With HSEsol, we obtain for ordered In0.25Ga0.75P (P3m1, no. 156) a calculated E_gap of 1.7 eV. With DFT-HSE06, we obtain for B2 RuAl (Pm-3m, no. 221) (+1.5% [001]/[110] shear strain) a N(E) within ~0.2 eV of EF of 0.626 states/eV per atom, a mean carrier speed at the Fermi energy of 6.742 10⁵ m/s, a strain energy Es of 1.366 meV/atom and a σ_shear of 2.174 GPa. With r2SCAN+D3(BJ), we obtain for orpiment (As2S3) (P21/c) (-2.4% uniaxial strain along [001]) an electron band mass of 1.28 mₑ. Calculations on MgSiO3 ilmenite (-1.5% isotropic strain within the (11-20) plane) with TASK yield a median energy of optical transitions of 16.62 eV. Calculations on Fe5Co2 (C2/m, no. 12) with PBEsol+DMFT yield a maximum long-time d-shell magnetic moment in the paramagnetic phase of 1.996 Bohr magnetons and a maximum instantaneous local moment of a d shell of 2.448 Bohr magnetons. With MACE-MPA-0 (machine-learned potential), we obtain for Zr2PbB (R-3m, no. 166) a compression modulus of 82 GPa. With DFT (LDA), we obtain for Co3Fe2Pt (P3m1, no. 156) a N(E) within ~0.2 eV of EF of 1.146 states/eV per atom, a spin polarization near the Fermi level of -64.55 % and a largest local magnetic moment (spin contribution) of 2.618 Bohr magnetons. With WC, we obtain for SrTaNO2 (Pmc21, no. 26) an electron band mass of 0.61 mₑ. With DFT-PBEsol, we obtain for FeCoAs (P-62m) a N(E) within ~0.2 eV of EF of 0.665 states/eV per atom, a spin polarization near the Fermi level of -71.42 %, a largest local magnetic moment (spin contribution) of 1.971 Bohr magnetons, a magnetocrystalline anisotropy energy E_MCA (positive favors an easy axis) of -0.078 meV/atom, an E_MCA/V (easy axis positive) of -1.059 MJ/m³ and an element-resolved orbital moment for the most magnetic element of 0.047 Bohr magnetons. Calculations on Sn5Pb3Si2 (Imm2, no. 44) (-4.5% isotropic strain within the (010) plane) with MVS yield a calculated E_gap of 0.0 eV. With DFT-r2SCAN, we obtain for La2Pd2Tl (P4/mbm) (at 1.5 GPa) a volume strain εV of -1.911 %. With vdW-DF-cx+U, we obtain for SbNi2GaO6 (R3, no. 146) a largest local magnetic moment (spin contribution) of 1.776 Bohr magnetons. With DSH, we obtain for scheelite-type SrMoO4 a calculated smallest direct gap of 6.984 eV. With evGW0@r2SCAN, we obtain for GaInPAs (Pmm2, no. 25) a calculated smallest direct gap of 1.235 eV. With HISS, we obtain for Mg8Ag6AlIn (I4/mmm, no. 139) a calculated E_gap of 0.0 eV. With r2SCAN+rVV10, we obtain for NiTeBr (R3m, no. 160) (remark: doubtful: a missing or small moment may come from starting with too little spin, or none) an E_form of -0.4 eV per atom.